First-principles data

Formula  Case  Theory  Remark  Initial-state Zn 1s binding-energy shift (relative to its element's mean in the defect-free film) [eV]  Initial-state Zn 1s binding-energy shift (relative to the same atom without the defect) [eV]
amorphous InGaZnO4  Zn atom (bonded to 4 O; 3.44 Å from the defect) at interstitial H (charge -1; as a hydroxyl; nearest metals Ga at 2.2 Å, Zn at 2.4 Å, Ga at 2.4 Å, In at 2.9 Å and Ga at 3.0 Å)  r2SCAN  not checked against measurements; a learned potential made the glass; metals trap two of the electrons, and in HSE06 such forms are almost never as stable as charge +1; includes a lasting rearrangement of the glass; without the cell's charged background, about 0.2 eV higher per unit of positive charge; with the core hole its sign may differ  -0.43  -0.10